[WC] ordered Ag2GeS2Te0.5Se0.5 [Cm] (remark: doubtful: it includes the strain energy of another functional's geometry): energy of mixing from Ag2GeS2Se and Ag2GeS2Te in the Cmc21 structure = 2.938 meV/atom